Relaxed structures from a DFT study of interstitial C near the interface of nitrided SiO2 on 4H-SiC(11-20)

They can include metastable forms and reference structures, such as a clean host or a free molecule. Learned potentials proposed many of the starting structures, and made any amorphous part.

A periodic cell (C69H4N12O60Si107, charge +2), relaxed in r2SCAN:
252
Lattice="10.6618 0 0 0 10.0772 0 0.2082 1.0451 27.3764" pbc="T T T"
C 2.713 2.131 0.537
Si 2.632 0.174 0.562
Si 0.937 2.846 0.599
Si 9.89 5.413 0.608
Si 8.006 0.418 0.687
N 0.841 4.637 0.735
Si 4.585 5.297 0.724
Si 6.189 7.837 0.671
Si 0.896 7.895 0.706
C 6.292 9.709 0.68
Si 6.255 2.857 0.752
N 0.985 9.639 0.823
N 7.846 2.168 0.896
N 6.181 4.61 0.862
N 4.618 7.041 0.886
N 9.991 7.152 0.885
Si 1.889 5.402 1.874
Si 0.056 0.231 2.149
C 0.042 2.139 2.147
C 8.867 4.681 2.061
C 7.18 7.188 2.131
Si 8.941 7.843 2.139
C 3.621 9.665 2.103
C 8.944 9.727 2.136
Si 5.377 0.277 2.183
C 5.339 2.163 2.228
Si 3.57 2.736 2.167
Si 8.885 2.781 2.172
C 3.545 4.654 2.19
Si 7.101 5.303 2.154
C 1.874 7.219 2.152
Si 3.664 7.78 2.178
C 0.66 5.021 3.287
Si 2.754 0.166 3.704
Si 8.057 0.257 3.729
C 2.75 2.061 3.722
C 8.054 2.162 3.744
C 6.264 4.672 3.739
Si 4.477 5.296 3.748
Si 9.538 5.422 3.653
C 9.775 7.257 3.735
Si 0.945 7.785 3.74
Si 6.287 7.811 3.724
C 0.938 9.684 3.736
C 6.278 9.7 3.718
Si 0.953 2.436 3.77
Si 6.256 2.773 3.755
C 4.5 7.187 3.751
C 1.195 4.27 4.152
C 8.941 4.663 5.246
Si 5.403 0.237 5.281
C 5.395 2.132 5.29
C 10.692 2.087 5.32
Si 3.625 2.727 5.299
Si 8.924 2.758 5.288
C 3.668 4.63 5.315
Si 7.135 5.291 5.297
C 1.837 7.15 5.285
C 7.156 7.183 5.272
Si 3.633 7.797 5.3
Si 8.917 7.827 5.31
C 3.619 9.675 5.271
C 8.925 9.699 5.279
Si 0.044 10.267 5.317
Si 1.973 5.305 5.537
C 2.72 2.128 6.825
C 8.055 2.148 6.83
Si 6.277 2.758 6.842
C 6.296 4.647 6.839
Si 9.823 5.297 6.83
C 4.504 7.171 6.835
C 9.829 7.183 6.817
Si 0.943 7.795 6.849
Si 6.279 7.806 6.832
C 0.95 9.674 6.839
C 6.278 9.692 6.818
Si 2.727 10.307 6.833
Si 8.052 10.329 6.84
Si 0.945 2.733 6.864
C 0.934 4.633 6.889
Si 4.54 5.281 6.876
C 5.385 2.138 8.361
C 10.716 2.126 8.379
Si 3.611 2.755 8.392
Si 8.941 2.76 8.388
C 3.614 4.647 8.377
C 8.949 4.65 8.359
Si 1.839 5.28 8.435
Si 7.177 5.286 8.387
C 1.839 7.169 8.365
C 7.171 7.177 8.352
Si 3.617 7.801 8.389
Si 8.944 7.802 8.378
C 3.611 9.688 8.366
C 8.944 9.69 8.364
Si 5.39 10.321 8.37
Si 10.72 10.311 8.401
C 2.716 2.135 9.923
C 8.048 2.139 9.916
Si 0.937 2.749 9.937
Si 6.271 2.764 9.912
C 0.939 4.638 9.929
C 6.28 4.653 9.906
Si 4.508 5.283 9.928
Si 9.827 5.278 9.924
C 4.512 7.179 9.913
C 9.841 7.172 9.895
Si 0.956 7.797 9.919
Si 6.289 7.804 9.906
C 0.95 9.683 9.934
C 6.281 9.691 9.887
Si 2.726 10.316 9.932
Si 8.058 10.321 9.921
C 5.386 2.149 11.431
C 3.623 4.657 11.449
C 1.853 7.174 11.427
C 7.18 7.184 11.424
Si 8.966 7.802 11.446
C 8.943 9.693 11.45
Si 5.401 10.325 11.432
C 10.707 2.128 11.457
Si 8.924 2.747 11.484
Si 3.598 2.765 11.481
C 8.927 4.642 11.454
Si 1.839 5.269 11.467
Si 7.155 5.288 11.46
Si 3.633 7.801 11.472
C 3.615 9.697 11.465
Si 10.72 10.309 11.501
Si 0.895 2.723 13.036
Si 6.256 2.774 12.998
C 0.934 4.626 12.996
C 6.27 4.663 13.026
Si 4.487 5.293 13.021
Si 9.847 5.285 12.979
C 4.555 7.175 13.025
C 9.89 7.172 12.967
Si 0.997 7.791 12.994
Si 6.32 7.8 12.994
C 6.295 9.694 12.961
Si 2.708 10.34 13.026
Si 8.07 10.301 13.03
C 2.671 2.147 13.05
C 8.023 2.128 13.05
C 0.953 9.678 13.087
N 2.018 7.107 14.248
N 10.576 2.005 14.336
N 5.227 2.144 14.263
N 3.494 4.628 14.323
N 7.326 7.139 14.282
Si 1.886 5.374 14.437
N 9.012 9.58 14.354
Si 5.35 10.458 14.39
Si 3.648 2.876 14.492
Si 7.243 5.38 14.486
Si 3.593 7.824 14.501
Si 8.936 7.82 14.456
C 3.652 9.689 14.495
Si 8.993 2.768 14.558
C 8.999 4.67 14.555
Si 10.6 10.329 14.582
H 3.144 10.044 15.403
O 6.36 10.116 15.586
O 0.918 5.156 15.744
H 8.406 2.268 15.818
O 6.456 4.924 15.816
O 9.647 7.111 15.757
Si 9.978 5.5 15.935
O 4.193 7.313 15.913
O 3.148 2.518 16.009
O 0.447 9.88 16.08
O 4.154 4.68 17.132
Si 5.737 5.045 17.246
Si 6.401 10.016 17.173
Si 3.333 3.321 17.431
O 9.52 5.041 17.413
Si 4.645 7.592 17.443
O 5.143 9.116 17.626
O 7.788 9.342 17.582
Si 0.531 9.967 17.718
O 6.406 1.413 17.778
O 5.847 6.561 17.776
O 0.374 1.445 18.097
O 1.889 3.58 18.076
O 6.408 3.995 18.264
O 1.961 9.442 18.257
O 4.215 2.505 18.526
O 3.424 7.333 18.466
O 10.087 9.136 18.576
Si 5.825 2.561 18.727
Si 0.93 2.654 18.995
Si 9.858 5.009 18.994
Si 8.531 9.274 19.008
O 0.415 6.04 19.306
Si 2.739 8.51 19.335
O 10.313 3.526 19.45
O 7.883 8.011 19.779
O 8.602 5.472 19.915
O 8.264 10.574 19.95
O 3.934 9.323 20.055
O 1.809 2.127 20.243
O 6.302 2.318 20.235
O 1.772 7.914 20.492
Si 0.649 6.788 20.726
Si 8.421 6.856 20.756
Si 7.202 1.187 20.964
O 9.886 7.388 21.234
Si 4.55 9.781 21.467
O 6.137 10.135 21.468
Si 2.34 1.825 21.716
O 3.733 1.038 21.854
O 1.039 5.708 21.883
O 7.44 6.631 22.017
O 8.053 1.939 22.131
O 1.153 0.976 22.445
O 4.271 8.585 22.527
O 2.616 3.169 22.59
O 9.676 4.109 22.631
O 6.989 4.207 22.92
Si 8.318 3.272 23.014
Si 0.177 5.15 23.133
Si 6.812 5.784 23.252
O 5.279 6.296 23.54
Si 4.917 7.872 23.81
O 10.173 6.362 23.951
O 6.361 8.538 24.046
Si 1.006 10.847 24.032
Si 2.292 3.387 24.152
O 1.189 4.545 24.241
O 10.125 10.71 24.43
O 1.895 9.589 24.495
O 8.578 2.8 24.56
O 7.655 5.986 24.64
O 1.638 2.055 24.802
Si 9.062 6.664 25.047
O 8.87 8.266 25.015
O 7.543 10.533 25.023
O 3.586 3.735 25.057
O 3.994 8.201 25.128
Si 8.885 1.341 25.161
Si 7.416 8.941 25.16
Si 2.839 9.167 25.72
O 9.477 6.135 26.538
Si 4.032 3.992 26.568
O 6.912 8.402 26.606
O 3.381 10.475 26.603
O 9.17 1.331 26.761
H 0.35 3.544 26.789
O 5.581 3.479 26.81
O 4.076 5.623 26.825
O 1.861 8.376 26.765
H 5.962 11.101 27.164

A periodic cell (C69H4N12O60Si107, charge +2), relaxed in r2SCAN:
252
Lattice="10.6618 0 0 0 10.0772 0 0.2082 1.0451 27.3764" pbc="T T T"
Si 2.644 0.219 0.533
C 2.729 2.139 0.514
Si 0.949 2.872 0.597
Si 6.28 7.827 0.648
Si 8.048 0.414 0.691
Si 6.287 2.857 0.746
Si 4.618 5.264 0.718
Si 9.973 5.383 0.674
Si 0.967 7.887 0.748
C 6.331 9.696 0.67
N 0.891 4.634 0.839
N 4.683 7.043 0.83
N 7.87 2.159 0.89
N 6.235 4.612 0.868
N 1.037 9.608 0.865
N 10.107 7.136 0.964
Si 3.746 7.91 1.966
C 0.049 2.133 2.115
C 3.609 4.593 2.15
C 8.944 4.678 2.115
C 7.214 7.174 2.132
C 3.633 9.725 2.083
C 8.97 9.707 2.146
Si 0.072 0.255 2.168
Si 5.417 0.292 2.163
C 5.367 2.152 2.216
Si 3.595 2.709 2.159
Si 8.916 2.784 2.163
Si 1.831 5.18 2.204
Si 7.171 5.278 2.182
Si 9.002 7.817 2.191
C 2.027 7.119 2.335
C 3.021 6.662 3.427
Si 2.717 0.232 3.709
Si 8.076 0.262 3.73
C 2.699 2.12 3.705
C 8.064 2.16 3.737
Si 0.914 2.748 3.719
C 0.928 4.648 3.744
C 6.275 4.668 3.737
Si 9.811 5.276 3.729
C 4.401 7.18 3.682
Si 6.332 7.84 3.689
C 0.935 9.7 3.736
C 6.277 9.702 3.708
Si 6.271 2.765 3.752
Si 4.449 5.174 3.754
C 9.81 7.185 3.761
Si 0.879 7.844 3.854
C 7.118 7.184 5.246
Si 5.398 0.25 5.277
Si 0.043 0.258 5.305
C 0.043 2.144 5.268
C 5.379 2.137 5.275
Si 3.596 2.74 5.285
Si 8.927 2.77 5.294
C 3.603 4.628 5.306
C 8.924 4.661 5.267
Si 1.831 5.28 5.279
Si 7.142 5.282 5.288
C 1.794 7.193 5.343
Si 8.915 7.813 5.302
C 3.61 9.692 5.253
C 8.931 9.697 5.273
Si 3.557 7.843 5.412
C 2.706 2.137 6.816
C 8.04 2.146 6.824
Si 0.928 2.77 6.828
Si 6.263 2.766 6.832
C 0.932 4.658 6.814
C 6.267 4.657 6.822
Si 4.491 5.265 6.846
Si 9.816 5.283 6.829
C 4.493 7.169 6.837
C 9.797 7.182 6.826
Si 6.265 7.812 6.827
C 0.927 9.703 6.836
C 6.265 9.694 6.808
Si 2.702 10.331 6.841
Si 8.044 10.332 6.834
Si 0.897 7.824 6.887
C 7.15 7.182 8.344
C 5.37 2.145 8.351
C 10.703 2.146 8.359
Si 3.594 2.765 8.381
Si 8.925 2.768 8.382
C 3.592 4.654 8.365
C 8.927 4.655 8.359
Si 1.813 5.281 8.373
Si 7.154 5.287 8.373
C 1.818 7.18 8.368
Si 3.591 7.808 8.398
Si 8.922 7.808 8.381
C 3.597 9.694 8.36
C 8.929 9.696 8.362
Si 5.376 10.33 8.364
Si 10.702 10.335 8.396
C 2.701 2.142 9.914
C 8.032 2.143 9.912
Si 0.921 2.763 9.919
Si 6.256 2.77 9.904
C 0.926 4.651 9.9
C 6.261 4.659 9.898
Si 4.486 5.285 9.914
Si 9.811 5.281 9.915
C 4.495 7.183 9.907
C 9.822 7.177 9.894
Si 0.936 7.803 9.919
Si 6.271 7.809 9.9
C 0.933 9.693 9.928
C 6.265 9.695 9.881
Si 2.708 10.325 9.929
Si 8.042 10.328 9.917
C 10.694 2.136 11.446
C 5.371 2.154 11.425
C 8.912 4.647 11.449
C 3.607 4.662 11.44
Si 1.821 5.273 11.445
C 1.836 7.18 11.423
C 7.164 7.188 11.416
Si 8.95 7.807 11.443
C 8.928 9.698 11.446
Si 5.387 10.331 11.428
Si 3.582 2.771 11.473
Si 8.909 2.753 11.478
Si 7.139 5.292 11.451
Si 3.616 7.806 11.466
C 3.6 9.702 11.46
Si 10.705 10.317 11.494
C 8.01 2.132 13.045
C 2.657 2.151 13.045
Si 0.881 2.728 13.026
Si 6.242 2.777 12.992
C 0.92 4.631 12.982
C 6.255 4.667 13.018
Si 4.471 5.295 13.011
Si 9.833 5.289 12.972
C 4.541 7.178 13.015
C 9.875 7.177 12.963
Si 0.982 7.795 12.99
Si 6.306 7.804 12.987
C 6.282 9.698 12.956
Si 2.695 10.344 13.021
Si 8.058 10.305 13.026
C 0.94 9.683 13.081
N 2.005 7.11 14.244
N 10.563 2.008 14.329
N 5.214 2.146 14.258
N 3.481 4.63 14.316
N 7.312 7.142 14.277
Si 1.872 5.376 14.425
N 9.001 9.584 14.352
Si 5.34 10.461 14.387
Si 3.635 2.878 14.487
Si 7.23 5.382 14.477
Si 3.581 7.826 14.491
Si 8.923 7.823 14.452
C 3.642 9.691 14.491
Si 8.981 2.771 14.552
C 8.987 4.673 14.551
Si 10.591 10.332 14.577
H 3.132 10.045 15.398
O 6.353 10.122 15.584
O 0.906 5.155 15.735
H 8.394 2.271 15.812
O 6.448 4.92 15.809
O 9.634 7.112 15.754
Si 9.967 5.501 15.93
O 4.193 7.306 15.897
O 3.139 2.518 16.008
O 0.45 9.88 16.074
O 4.151 4.672 17.134
Si 5.734 5.038 17.24
Si 6.398 10.007 17.17
Si 3.332 3.313 17.433
O 9.522 5.046 17.414
Si 4.64 7.583 17.427
O 5.136 9.108 17.613
O 7.779 9.325 17.587
Si 0.537 9.962 17.712
O 6.41 1.399 17.787
O 5.842 6.556 17.77
O 0.371 1.438 18.094
O 1.894 3.567 18.093
O 6.41 3.988 18.256
O 1.966 9.445 18.269
O 3.413 7.321 18.441
O 4.22 2.496 18.526
O 10.092 9.125 18.564
Si 5.831 2.556 18.726
Si 0.924 2.641 19
Si 9.863 5.004 18.994
Si 8.54 9.272 19.006
O 0.429 6.023 19.314
Si 2.748 8.494 19.328
O 10.307 3.518 19.447
O 7.905 8.018 19.801
O 8.612 5.475 19.919
O 8.29 10.584 19.939
O 3.964 9.276 20.052
O 6.316 2.318 20.235
O 1.782 2.098 20.258
O 1.792 7.897 20.494
Si 0.673 6.769 20.733
Si 8.445 6.856 20.768
Si 7.225 1.19 20.955
O 9.915 7.372 21.249
Si 4.587 9.765 21.448
O 6.173 10.119 21.45
Si 2.367 1.788 21.709
O 3.782 1.036 21.802
O 1.069 5.691 21.892
O 7.477 6.632 22.041
O 8.064 1.941 22.134
O 1.237 0.889 22.47
O 4.308 8.595 22.542
O 2.638 3.132 22.584
O 9.693 4.106 22.626
O 7.014 4.213 22.947
Si 8.338 3.271 23.019
Si 0.207 5.126 23.139
Si 6.86 5.791 23.283
O 5.326 6.306 23.57
Si 4.971 7.884 23.816
O 10.232 6.334 23.984
O 6.417 8.547 24.043
Si 2.331 3.351 24.147
Si 1.05 10.804 24.056
O 1.205 4.484 24.238
O 10.157 10.733 24.419
O 8.604 2.807 24.568
O 1.854 9.517 24.599
O 7.713 5.993 24.668
O 1.718 2.002 24.81
O 3.625 3.728 25.039
O 8.944 8.269 24.991
O 7.591 10.535 25.029
Si 9.127 6.664 25.078
O 4.057 8.224 25.141
Si 7.49 8.94 25.142
Si 8.925 1.353 25.168
Si 2.895 9.152 25.76
Si 4.064 3.997 26.552
O 9.549 6.184 26.584
O 7.01 8.387 26.595
O 3.421 10.49 26.604
H 0.4 3.615 26.748
O 9.219 1.326 26.768
O 5.609 3.476 26.807
O 4.132 5.627 26.79
O 2.025 8.338 26.895
H 6.01 11.086 27.148

A periodic cell (C69H4N12O60Si107, charge +3, net moment 1 μB), relaxed in r2SCAN:
252
Lattice="10.6618 0 0 0 10.0772 0 0.2082 1.0451 27.3764" pbc="T T T"
Si 2.642 0.221 0.525
C 2.728 2.141 0.511
Si 0.947 2.872 0.59
Si 6.278 7.829 0.641
Si 8.046 0.415 0.685
Si 6.287 2.86 0.74
Si 4.616 5.267 0.713
Si 9.969 5.384 0.667
Si 0.959 7.891 0.732
C 6.329 9.698 0.666
N 0.887 4.634 0.835
N 4.682 7.045 0.832
N 7.868 2.16 0.89
N 6.232 4.614 0.867
N 1.035 9.609 0.864
N 10.105 7.137 0.964
Si 3.74 7.916 1.956
C 0.048 2.135 2.113
C 3.606 4.596 2.148
C 8.942 4.68 2.115
C 7.212 7.176 2.129
C 3.63 9.729 2.082
C 8.967 9.709 2.145
Si 0.069 0.257 2.163
Si 5.415 0.295 2.157
C 5.365 2.155 2.214
Si 3.593 2.71 2.153
Si 8.915 2.785 2.157
Si 1.826 5.178 2.196
Si 7.17 5.281 2.176
Si 8.999 7.819 2.186
C 2.028 7.119 2.337
C 3.024 6.66 3.412
Si 2.715 0.233 3.703
Si 8.073 0.264 3.723
C 2.698 2.122 3.705
C 8.063 2.162 3.736
Si 0.913 2.749 3.713
Si 6.269 2.767 3.745
C 0.926 4.649 3.742
C 6.273 4.67 3.736
Si 9.809 5.277 3.723
C 4.398 7.182 3.686
Si 6.328 7.841 3.68
C 0.934 9.701 3.735
C 6.274 9.704 3.705
Si 4.448 5.175 3.751
C 9.808 7.187 3.76
Si 0.879 7.844 3.849
C 7.115 7.186 5.244
Si 0.042 0.26 5.297
Si 5.396 0.251 5.269
C 0.042 2.146 5.268
C 5.378 2.139 5.274
Si 3.595 2.741 5.278
Si 8.926 2.772 5.287
C 3.601 4.63 5.306
C 8.922 4.663 5.267
Si 1.831 5.285 5.271
Si 7.141 5.284 5.282
C 1.791 7.196 5.346
Si 8.912 7.815 5.295
C 3.608 9.693 5.253
C 8.929 9.699 5.272
Si 3.556 7.841 5.403
C 2.705 2.138 6.817
C 8.039 2.148 6.825
Si 0.927 2.773 6.822
Si 6.262 2.768 6.824
C 0.931 4.66 6.814
C 6.265 4.659 6.822
Si 4.489 5.267 6.84
Si 9.814 5.285 6.822
C 4.489 7.17 6.84
C 9.793 7.183 6.826
Si 6.262 7.814 6.818
C 0.925 9.704 6.836
C 6.263 9.696 6.807
Si 2.701 10.331 6.833
Si 8.042 10.334 6.825
Si 0.895 7.825 6.882
C 7.147 7.182 8.343
C 5.369 2.146 8.351
C 10.702 2.148 8.362
Si 3.592 2.766 8.375
Si 8.922 2.769 8.376
C 3.591 4.656 8.366
C 8.926 4.657 8.36
Si 1.81 5.282 8.366
Si 7.151 5.288 8.366
C 1.815 7.182 8.371
Si 3.591 7.81 8.393
Si 8.919 7.811 8.374
C 3.595 9.696 8.361
C 8.928 9.698 8.361
Si 5.375 10.331 8.355
Si 10.702 10.337 8.389
C 2.701 2.143 9.917
C 8.032 2.146 9.914
Si 0.917 2.764 9.917
Si 6.251 2.771 9.899
C 0.927 4.652 9.903
C 6.262 4.66 9.898
Si 4.482 5.285 9.909
Si 9.807 5.28 9.911
C 4.492 7.183 9.911
C 9.821 7.178 9.893
Si 0.935 7.808 9.919
Si 6.271 7.811 9.895
C 0.932 9.695 9.93
C 6.263 9.697 9.88
Si 2.71 10.328 9.923
Si 8.041 10.331 9.91
C 5.371 2.155 11.425
C 3.608 4.663 11.442
Si 1.816 5.274 11.445
Si 7.134 5.29 11.449
C 1.836 7.179 11.427
C 7.165 7.185 11.416
Si 8.952 7.809 11.444
C 8.932 9.698 11.444
Si 5.388 10.333 11.425
C 10.695 2.139 11.451
Si 3.577 2.772 11.474
Si 8.905 2.753 11.478
C 8.916 4.648 11.454
Si 3.621 7.809 11.471
C 3.598 9.703 11.464
Si 10.71 10.322 11.494
C 8.011 2.133 13.049
C 2.66 2.154 13.049
Si 0.878 2.729 13.033
Si 6.237 2.777 12.994
C 0.926 4.634 12.989
C 6.258 4.667 13.019
Si 4.469 5.296 13.015
Si 9.827 5.284 12.98
C 4.543 7.177 13.021
C 9.88 7.175 12.962
Si 0.989 7.803 13.004
Si 6.311 7.807 12.991
C 6.284 9.697 12.953
Si 2.701 10.349 13.027
Si 8.057 10.309 13.026
C 0.94 9.685 13.085
N 2.016 7.113 14.244
N 10.564 2.009 14.335
N 5.215 2.145 14.26
N 3.481 4.63 14.317
N 7.321 7.14 14.275
N 9.014 9.578 14.342
Si 1.875 5.377 14.437
Si 5.349 10.463 14.396
Si 3.636 2.878 14.502
Si 7.23 5.375 14.486
Si 3.591 7.83 14.508
Si 8.926 7.818 14.474
C 3.647 9.696 14.497
Si 8.98 2.771 14.564
C 8.991 4.672 14.558
Si 10.606 10.339 14.596
H 3.151 10.046 15.413
O 6.374 10.11 15.577
O 0.91 5.161 15.741
H 8.393 2.262 15.819
O 6.442 4.921 15.808
O 9.643 7.11 15.761
O 4.203 7.308 15.904
O 3.139 2.519 16.014
Si 9.971 5.496 15.95
O 0.452 9.873 16.079
O 4.153 4.671 17.131
Si 6.411 10.009 17.173
Si 5.736 5.037 17.251
Si 3.334 3.313 17.447
O 9.521 5.037 17.422
Si 4.649 7.586 17.441
O 5.143 9.114 17.605
O 7.792 9.327 17.585
Si 0.544 9.958 17.728
O 6.414 1.411 17.762
O 5.853 6.557 17.767
O 0.378 1.437 18.088
O 1.893 3.566 18.095
O 6.416 3.986 18.256
O 1.975 9.437 18.264
O 3.421 7.32 18.446
O 4.228 2.493 18.527
O 10.097 9.118 18.565
Si 5.839 2.552 18.728
Si 0.928 2.636 19.007
Si 9.863 4.997 19.01
Si 8.545 9.265 19.013
O 0.428 6.017 19.317
Si 2.752 8.492 19.338
O 10.307 3.507 19.45
O 7.904 8.006 19.792
O 8.607 5.468 19.924
O 8.294 10.577 19.94
O 3.969 9.278 20.052
O 6.326 2.306 20.23
O 1.791 2.086 20.254
O 1.789 7.895 20.492
Si 0.671 6.766 20.738
Si 8.441 6.851 20.772
Si 7.231 1.181 20.962
O 9.912 7.372 21.245
O 6.178 10.112 21.45
Si 4.591 9.762 21.454
Si 2.371 1.784 21.711
O 3.788 1.035 21.805
O 1.069 5.689 21.894
O 7.472 6.63 22.041
O 8.069 1.937 22.135
O 1.239 0.884 22.466
O 4.306 8.59 22.541
O 2.635 3.132 22.579
O 9.694 4.103 22.623
O 7.015 4.209 22.944
Si 8.339 3.27 23.02
Si 0.207 5.122 23.141
Si 6.856 5.786 23.284
O 5.324 6.301 23.571
Si 4.971 7.879 23.814
O 10.23 6.33 23.983
O 6.417 8.544 24.038
Si 2.331 3.348 24.143
Si 1.05 10.801 24.052
O 1.205 4.48 24.24
O 10.158 10.731 24.418
O 8.606 2.807 24.569
O 1.854 9.513 24.596
O 7.709 5.989 24.668
O 1.722 1.998 24.807
O 3.626 3.727 25.035
O 8.943 8.267 24.991
O 7.591 10.534 25.029
Si 9.124 6.662 25.074
O 4.06 8.222 25.142
Si 7.489 8.939 25.137
Si 8.926 1.352 25.165
Si 2.896 9.15 25.753
Si 4.064 3.999 26.544
O 9.543 6.183 26.583
O 7.007 8.386 26.591
O 3.42 10.487 26.605
H 0.396 3.612 26.744
O 9.22 1.325 26.767
O 5.608 3.477 26.805
O 4.129 5.628 26.789
O 2.025 8.337 26.892
H 6.008 11.087 27.143
